- HfTe5 (Cmcm), (010) surface: r²SCAN+rVV10 E_surf 0.14 J m-2
- Ti5Si4 (P41212), (201) surface: r2SCAN E_surf 2.16 J m-2
- tetragonal TcCuAl₂ (P4/mmm, No. 123), (100) slab: r2SCAN E_surf 2.06 J m-2
- orthorhombic HfVTc (Imma, No. 74), (011) slab: r2SCAN E_surf 3.00 J m-2
- hexagonal Ti₄AlC₃ (P6₃/mmc, No. 194), (0001) slab: r2SCAN E_surf 2.13 J m-2
- Fe8Al (I4/mmm), (110) surface: r2SCAN E_surf 2.27 J m-2
- A15 Mo₃Sn (Pm3̄n, No. 223), (110) slab: r2SCAN E_surf 2.35 J m-2
- tetragonal Zr₃S (P4₂/n, No. 86), (130) slab: r2SCAN E_surf 1.59 J m-2